Simulation summary

1. α-cristobalite SiO2(101) with 4.9 Q³ silanols/nm², C atom (in C7H11NZr; bonded to 3 H and N; one of 2 alike) of the adsorbed product of the step O-Zr(C5H5)(NMe2)2* + H → O-Zr(C5H5)(NMe2)* + HNMe2 (earlier: ZrCp(NMe2)3 binds at O-H and loses NMe2 as HNMe2), surface coverage 0.61 nm⁻²: HSE06 ΔSCF on r2SCAN+rVV10 geometries (remark: not checked against measurements; the product may have lower forms) core-level C 1s binding-energy shift (relative to C bonded to 3 H and N in gaseous ZrCp(NMe2)3) -0.37 eV
2. hydroxylated monoclinic HfO2(-111), with 2.3 terminal OH and 2.3 bridging OH per nm², C atom (bonded to O and Co, and to O of the surface) of intact adsorbed Co(CO)3(NO), coverage 0.76 per nm²: r2SCAN ΔSCF on r2SCAN+rVV10 geometries (remark: not checked against measurements; a bond of the surface opens; less sure, as electrons probably drifted into a level that the hole pulls down) core-level C 1s binding-energy shift (relative to C bonded to O and Co in gaseous Co(CO)3(NO)) -1.46 eV, final-state (screening) part of the C 1s shift (relative to C bonded to O and Co in gaseous Co(CO)3(NO)) -1.73 eV